compound  case  functional  remark  Hf Bader charge (ground state) [e]  Bader charge on core-ionised Hf, counting the hole's positive charge [e]
hydroxylated monoclinic HfO2(001) surface (7.6 bridging OH/nm²)  surface Hf atom (bonded to 6 O; 1.6 Å below the adsorbate-free surface's top heavy atom) beside the adsorbed product of the step O-H* + (O)2Hf(NMe2)2* → (O)3Hf(NMe2)* + HNMe2 (earlier: Hf(NMe2)4 binds at O-H and loses NMe2 as HNMe2, then the grafted group loses NMe2 as HNMe2 to another O-H), areal coverage of 0.95 per square nanometer  r2SCAN on r2SCAN+rVV10 geometries  the product may have lower forms  2.62  2.77